AM05 predicts that MoNb2P5Ta2 in P-6m2, no. 187 (P-6m2 ordering, 20% unlike pairs) (remark: doubtful: it includes the strain energy of another functional's geometry) has a ΔH_f of -1.0 eV atom⁻¹.
vdW-DF3-opt2 predicts that SbS in P-3m1 (-0.5% biaxial strain in the (0001) plane) has a total energy per atom referenced to zero strain of 0.364 meV per atom and an average in-plane stress (tensile positive) of -0.454 GPa.
HSE12 predicts that Ba2CdO3 in I4/mmm, no. 139 (at the lattice parameters of Sr2CdO3) has a computed minimum vertical band gap of 4.296 eV and an orientationally averaged effective hole mass (harmonic average) of 0.841 mₑ.
PBEsol predicts that C2FeSc in Amm2, no. 38 (remark: without LO-TO splitting) has a top zone-centre optical mode of 1260 cm^-1.
PBEsol gives FeIn5Ru4 in P4/mmm, no. 123 (at the lattice parameters of FeCo4In5) a mean nearest-neighbour (NN) spacing of 2.669 Å and an average distance from the Ru site to its 8 nearest neighbors of 2.687 Å.
LDA predicts that ordered Ba0.5Sr0.5F in R-3m, no. 166 has a ΔH_f of -3.3 eV atom⁻¹.
r2SCAN gives Cd3SiO in Imma (on the lattice of Ca3SiO) a mean nearest-neighbour (NN) spacing of 2.508 Å and an average distance from the Cd site to its 2 nearest neighbors of 2.484 Å.
MACE-MPA-0 (machine-learned potential) gives InAlS2 in Cm a ΔH_f of -0.8 eV atom⁻¹.
GLLB-SC predicts that AgNCO in P21/m has a computed minimum vertical band gap of 4.989 eV.
LDA gives CsZnCoH6 in P312 a computed minimum vertical band gap of 1.681 eV.
HISS predicts that BrCsI in Cm, no. 8 (Cm ordering, 25% unlike pairs) (remark: doubtful: it includes the strain energy of another functional's geometry) has an energy per atom referenced to the Cm-ordered phase with 100% unlike pairs of 23.04 meV per atom.
r2SCAN predicts that CuIn4Ni2 in R-3m, no. 166 has a ΔH_f of -0.1 eV atom⁻¹.
HSE12 predicts that NbMn2Ga in Fm-3m (spins ferromagnetic) (remark: doubtful) has a V/N of 16 Å³/atom.
HSE06 predicts that BiHgLi in Cmcm, no. 63 (remark: doubtful: it includes the strain energy of another functional's geometry) has a ΔH_f of -0.2 eV atom⁻¹.
PBEsol gives TaNb9 in P4/mmm a V/N of 17 Å³/atom.
r2SCAN predicts that Al6AsN2P3 in P3m1, no. 156 (pressurized to 8 GPa) has a V/N of 16 Å³/atom.
PBEsol gives D03-ordered triiron aluminide (+1% equibiaxial strain in (111)) an orbital magnetic moment of the most magnetic element of 0.056 Bohr magnetons, a total energy per atom referenced to zero strain of 2.740 meV per atom and an average in-plane stress (tensile positive) of 4.252 GPa.
LDA predicts that Cs2NbS4V in P-6m2, no. 187 has an elastic tensor component C44 of 49.70 GPa, a Hill-averaged Poisson ratio of 0.243, a longitudinal sound velocity v_l (polycrystalline) of 5.256 km s⁻¹, a transverse sound velocity v_t of the polycrystalline aggregate of 3.062 km s⁻¹ and an elastic-constant Debye temperature T_D of 370.2 K.
WC gives HfO6PtSr2 in Fm-3m, no. 225 (pressurized to 2.5 GPa) a V/N of 13 Å³/atom.
MN12-SX gives Cl6PtRa in R-3m, no. 166 (-0.75% equibiaxial strain in (0001)) a computed minimum vertical band gap of 3.271 eV and a median energy of optical transitions of 9.443 eV.
PBEsol predicts that NaPb2GaO4 in I-42m (on the lattice of NaCd2GaO4) has a mean nearest-neighbour (NN) spacing of 1.988 Å and an average distance from the Pb site to its 4 nearest neighbors of 2.298 Å.
BEEF-vdW gives YLu5Ru4Ni2 in I4/mmm a V/N of 19 Å³/atom.
r2SCAN predicts that triiron boride (Fe3B) in Pnma, no. 62 ((010) biaxial strain, ε_∥ = +2%, ε_⊥ = 0) has a density of states within about 0.4 eV of the Fermi energy of 0.496 states/eV per atom, a near-E_F spin polarization of -41.02 % and a largest on-site spin moment of 2.824 Bohr magnetons.
PET-OMat-S (machine-learned potential) predicts that ordered Hf0.5Ti1.5Si in Fmm2, no. 42 has a bulk modulus K of 137 GPa.
MACE-MPA-0 (machine-learned potential) predicts that LiPrS2 in R-3m, no. 166 has a wavenumber of the lowest-lying optical phonon at the Brillouin zone centre (negative if imaginary) of 80.47 cm^-1.
rVV10 predicts that C20H20S2 in P-1, no. 2 (pressurized to 2 GPa) (remark: doubtful: two programs disagree under rVV10) has an electron effective mass m* of 2.10 mₑ.
HSE12 predicts that NbSe7TeW3 in P3m1, no. 156 (uniaxial strain ε = +1.5% along [1-100]) has a computed band gap of 0.0 eV.
HSE12s gives C3SiTaV in P3m1, no. 156 a computed band gap of 0.0 eV.
vdW-DF2 gives GeNi5 in C2/m, no. 12 (+2% equibiaxial strain in (100)) a density of states within about 0.2 eV of the Fermi energy of 1.282 states/eV per atom, a near-E_F spin polarization of -30.63 % and a largest on-site spin moment of 0.209 Bohr magnetons.
LDA gives Heusler CuNi2Sn (pressurized to 4 GPa) a density of states within about 0.2 eV of the Fermi energy of 0.521 states/eV per atom and a ⟨v_F⟩ of 6.402 10⁵ m/s.
r2SCAN predicts that CsSnTe2 in I4/mcm, no. 140 has a crystal density of 5.139 g/cm³, a mean nearest-neighbour (NN) spacing of 3.164 Å, a cell parameter a of 9.281 Å, a lattice constant c of 7.606 Å and an average distance from the Cs site to its 10 nearest neighbors of 3.903 Å.
MACE-MPA-0 (machine-learned potential) predicts that CdCoC4N4Se4 in I-4 (remark: doubtful: it relaxed to a cell whose proportions differ from the given one's by over 8%) has a V/N of 26 Å³/atom.